Crystal & Symmetry & System & Theory & Remark & Result \\
\hline
clean tantalum (110) surface & - & ordered monolayer of the phosphonic acid C12H11O3P (R-PO(OH)2 → RPO3H* + ½ H2, R = biphenyl-4-yl), 3.72 molecules per nm², 2 per cell & optB88-vdW on rev-vdW-DF2 geometries & not checked against measurements & reaction energy per molecule relative to the uncoated surface and gas-phase molecules (negative = favorable) -3.98 eV \\
step from cyclo[CCH₂CHCHCCH₂CHCH]* and O* (initial state) to cyclo[CCH₂CHCHCCHCHCH]* and OH* (final state) on the Rh(100) facet & - & - & RPBE//rev-vdW-DF2 & not checked against measurements & reaction energy for separately adsorbed reactants and products -0.20 eV \\
MgO & Fm-3m & F on O's site next to F on O's site, charge +1, spin 1/2, about D2h symmetry, nucleus: O with 6 Mg at 2.09 to 2.14 Å, 2.09 Å from the atom with the most spin, mean of 4 alike & DD-PBE0 on HSE06 geometries & this charge is never the stable one; the sign means little, as η is near 1 & C_Q(¹⁷O) -0.19 MHz \\
gas-phase dissociative ionization e⁻ + La(SiMe3)Cl2 → LaCl2 + SiMe3⁺ + 2 e⁻ & - & - & B2GP-PLYP-D3(BJ)//ωB97X-D3(BJ) & not checked against measurements & thermochemical threshold at 0 K 8.53 eV \\
diffusion of the pair of substitutional As and a vacancy on Si sites along the (114)[1-10] symmetric tilt grain boundary in C11b MoSi2 & - & - & RPBE & not checked against measurements & defect segregation energy, E_seg, from the MoSi₂ bulk to the boundary (negative for attraction) -2.29 eV \\
SiH₂Cl₂(ads) → SiH₂Cl(ads) + Cl(ads) on TiSi₂(111) (C54 phase, Si termination, I precoverage 5.9 nm⁻²) & - & 1.36 nm² cell & rev-vdW-DF2 & not checked against measurements; the surface itself rearranges; the layer rearranges into a lower form than its reference; the layer has a lower arrangement that the search missed & reaction energy for separately adsorbed reactants and products 0.12 eV \\
monoclinic (P21/c) Hf₀.₅Zr₀.₅O₂ where Al occupies 6.25% of the cation sites and H occupies 3.12% of the anion sites & - & stress-free, one quasi-random Hf15Zr15Al2O62H2 cell & DFT-LDA & not checked against measurements & smallest of the three pseudocubic lattice parameters 5.069 angstrom; intermediate edge length of the pseudocubic cell 5.123 angstrom; longest cell edge in the pseudocubic setting 5.214 angstrom \\
solid Dy(C10H10F7O2)3(bipy) (C10H10F7O2 has SMILES CC(C)(C)C(=O)C=C([O-])C(F)(F)C(F)(F)C(F)(F)F) & - & molecular crystal, space group P21/c, 4 formula units per primitive cell & r2SCAN-D4//rev-vdW-DF2 & the same calculation in rev-vdW-DF2 missed its lab check on differences between like compounds & static-lattice sublimation energy 177.2 kJ mol⁻¹; approximate solid-to-gas enthalpy change at 298 K (static energy change − 2RT) 172.2 kJ mol⁻¹; D4 term of the sublimation energy excluding zero-point and thermal effects 118.2 kJ mol⁻¹ \\
hexagonal La2O3 & P-3m1 & interstitial Pd, in the lowest form on its migration path & DFT (PBEsol) & a rival form or path lies close; not checked against measurements & relaxation volume of the defect with charge 0 25.5 Å3 \\
Ir(100) surface carrying 10.2 adsorbed chlorine atoms per nm², with no termination before adsorption & - & reaction Cl(g) → Cl(surface), 1.18 nm² cell & r2SCAN+rVV10 & this method missed its lab check & mean ΔE_rxn from zero up to this coverage -3.24 eV \\
amorphous Ga-Zn oxide (Ga:Zn = 1:5) & - & Zn atom (bonded to 5 O at 2.01 to 2.11 Å), defect-free, quenched sample 3 & r2SCAN meta-GGA & such values missed their lab check; a learned potential made the glass & ⁶⁷Zn quadrupole coupling C_Q (eQV_zz/h) 13.7 MHz; asymmetry parameter of the nuclear quadrupole interaction 0.56 \\
Cl/NiAl(100) adlayer system with atomic Cl on the Al termination & - & 1.0 nm² cell & rev-vdW-DF2 & - & φ (coverage 10.0 nm⁻²) 5.65 eV; mean Bader partial charge summed over each adsorbate, at 10.0 adsorbates per square nanometer -0.79 e; φ (coverage 12.1 nm⁻²) 5.84 eV; mean Bader partial charge summed over each adsorbate, at 12.1 adsorbates per square nanometer -0.77 e \\